Simulation summary

mTASK run on Ga2AlPAs2 (space group No. 156) finished: electron band mass = 0.12 mₑ
LDA run on Zn3Se2Te (space group P3m1) finished: electron band mass = 0.06 mₑ
MS0 run on Na2PdH6 (space group Fm-3m) finished: electron band mass = 0.46 mₑ
HSE06 run on Pb7SnS8 (space group No. 225) finished: electron band mass = 0.15 mₑ
PBEsol run on Ba2ReH7 (space group No. 8) finished: electron band mass = 0.81 mₑ
SOGGA11 run on IrSnSe (space group P21/c) finished: electron band mass = 2.41 mₑ
PBEsol run on ZrSn2SiO8 (space group Cmm2) finished: electron band mass = 0.34 mₑ
LDA run on KHgBiBr3Cl3 (space group No. 1) finished: electron band mass = 0.74 mₑ
rVV10 run on NbOCl2Br (space group No. 12) finished: electron band mass = 1.21 mₑ
rSCAN run on KAgTiF6 (space group No. 149) (remark: doubtful) finished: electron band mass = 7.06 mₑ
PBEsol run on CdAl4P4S (space group R3m) finished: electron band mass = 0.35 mₑ
r2SCAN run on YAgS2 (space group P3m1) finished: electron band mass = 0.93 mₑ
TASK run on InAsO3 (space group No. 160) finished: electron band mass = 0.45 mₑ
PBEsol run on CsRbH2 (space group No. 160) finished: electron band mass = 0.43 mₑ
LDA run on Ga2AlBAs4 (space group No. 111) finished: electron band mass = 0.23 mₑ
mBJ run on InSbSe3 (space group No. 11) finished: electron band mass = 0.23 mₑ